amorphous silicon strontium potassium phosphorus oxide (Si0.59Sr0.3K0.06P0.05O1.635) by r2SCAN with HSE06's shift (remark: a learned potential made the glass) -> calculated optical band gap (Tauc) 6.13 eV, n(633 nm) 1.562
amorphous Ni84N10P6 by DFT (r2SCAN) (remark: a learned potential made the glass) -> dens. 8.300 g cm⁻³, mean coordination number 11.4, mean bond length 2.440 Å, formation energy per atom 0.0455 eV atom⁻¹
amorphous Al77Hf23 oxynitride with 48% N by r2SCAN+rVV10 (remark: a learned potential made the glass) -> dens. 5.137 g cm⁻³, Young's modulus E 188 GPa, avg. CN of cations 4.62, mean bond length 1.934 Å, formation energy per atom -2.36 eV atom⁻¹
a-Al-Zr-O (cation ratio Al:Zr = 86:14) by r2SCAN with HSE06's shift (remark: a learned potential made the glass) -> calculated optical band gap (Tauc) 5.55 eV, n(633 nm) 1.785
amorphous Al52Zr33La15 oxide by r2SCAN+rVV10 (remark: a learned potential made the glass) -> dens. 4.567 g cm⁻³, Young's modulus E 130 GPa, avg. CN of cations 5.55, mean bond length 2.074 Å, formation energy per atom -3.47 eV atom⁻¹
a-SiCaON (28.5 at.% Si, 12.2 at.% Ca, 39.1 at.% O and 20.1 at.% N) by DFT (r2SCAN) (remark: a learned potential made the glass) -> static relative permittivity 8.73
a-HfSiAlON (24.9 at.% Hf, 9 at.% Si, 2.2 at.% Al, 49.9 at.% O and 14.1 at.% N) by DFT (r2SCAN) (remark: a learned potential made the glass) -> static relative permittivity 15.9
amorphous In19Se81 by r2SCAN+rVV10 (remark: a learned potential made the glass) -> dens. 4.876 g cm⁻³, Young's modulus E 21.4 GPa, mean coordination number 2.80, mean bond length 2.573 Å, formation energy per atom -0.206 eV atom⁻¹